DFT results

HSE06 on r2SCAN geometries run on low-density a-InGaZnO4 model with ρ = 4.75 g·cm⁻³, O atom (bonded to 2 In and 2 Zn at 2.00 to 2.24 Å), melt-quench model no. 2, without defects (remark: such values missed their lab check; a learned potential made the glass; the sign means little, as η is near 1) finished: quadrupole coupling C_Q of ¹⁷O = 3.60 MHz